With PBEsol on HSE06 geometries, we obtain for Au in an interstitial position (Auᵢ) in diamond cubic silicon (Fd3̄m) (charge 0, spin 1/2, about Td symmetry, nucleus: Si with 4 Si at 2.34 to 2.35 Å, 4.83 Å from the atom with the most spin, mean of 4 alike) (remark: this charge is never the stable one; probably depends on the cell's size; the isotropic part lacks core polarization) an isotropic ²⁹Si hyperfine parameter A_iso of -60.5 MHz and an anisotropic part b of the silicon-29 hyperfine interaction (where A∥ = a + 2b) of -3.10 MHz.